orthorhombic ordered Cd$_{0.5}$Zn$_{0.5}$S$_{0.75}$Se$_{0.25}$ (Fmm2, #42) / rev-vdW-DF2 / calculated widest gap near the Fermi level: 1.045 eV / calculated gap between filled and empty levels: 1.045 eV
scheelite-type lutetium orthovanadate (I4$_1$/a, #88) / PBEsol+SOC / calculated widest gap near the Fermi level: 2.511 eV / calculated gap between filled and empty levels: 2.511 eV; vs experiment: LuVO4 (I41/amd): band gap = 3.8 eV (single crystal)
CuAlTe2 (I-42d) / HISS / calculated widest gap near the Fermi level: 2.658 eV / calculated gap between filled and empty levels: 2.658 eV; vs experiment: band gap = 2.06 eV (approximate)
monoclinic SnMgGe$_2$O$_7$ (C2, #5), $\mathrm{S_{O}}$ center (site 3 of 4), 7.14% S doping / GGA-PBEsol / calculated widest gap near the Fermi level: 1.785 eV / calculated gap between filled and empty levels: 1.785 eV
trigonal Sn$_2$Ge$_9$Si (P3m1, #156) / HISS / calculated widest gap near the Fermi level: 0.300 eV / calculated gap between filled and empty levels: 0.300 eV
double perovskite barium indium tantalate / GW (G0W0@PBEsol) / calculated widest gap near the Fermi level: 5.963 eV / calculated gap between filled and empty levels: 5.963 eV
trigonal RhSrO$_6$At (P312, #149) / GGA-PBEsol / calculated widest gap near the Fermi level: 1.116 eV / calculated gap between filled and empty levels: 0.365 eV
BSF (Amm2) / r²SCAN+D3(BJ) / calculated widest gap near the Fermi level: 2.995 eV / calculated gap between filled and empty levels: 2.995 eV
monoclinic AlGaInP$_3$ (Pm, #6) / DD-RSH-CAM / calculated widest gap near the Fermi level: 2.208 eV / calculated gap between filled and empty levels: 2.208 eV
monoclinic ordered Mg$_{0.2}$Cd$_{0.4}$Zn$_{0.4}$O (Cm, #8), $\mathrm{Hg_{Zn}}$ center (site 2 of 2), 1 out of 6 / HSE / calculated widest gap near the Fermi level: 1.671 eV / calculated gap between filled and empty levels: 1.671 eV
tetragonal Ag$_2$BeGeSe$_4$ (I$\bar{4}$, #82), $\mathrm{Bi_{Se}}$ center, 1 out of 16 / r²SCAN / calculated widest gap near the Fermi level: 0.278 eV / calculated gap between filled and empty levels: 0.278 eV
triclinic CdZn$_{11}$S$_2$Se$_{10}$ (P1, #1), close dopant pair / r²SCAN / calculated widest gap near the Fermi level: 1.879 eV / calculated gap between filled and empty levels: 1.879 eV